| crystal | system | functional | mean Zr–O(alcohol) bond length [angstrom] | avg. d(Zr–O_carboxyl) [angstrom] | average Zr–N(amino) bond distance [angstrom] | average Zr–OH bond length [angstrom] | ⟨r(Zr–OH2)⟩ [angstrom] | number of H-bonds donated to outer-shell waters |
|---|---|---|---|---|---|---|---|---|
| [Zr(C6H10NO4)(OH)(H2O)2] (solvent: water) | capped octahedral, singlet, ligand bound by 2 alcohol O, 1 amine N and 1 carboxyl O; ligand, in any protonation state: bicinate | B3LYP-D4/C-PCM with 12 explicit outer waters | 2.107 | 2.189 | 2.464 | 2.038 | 2.282 | 5 |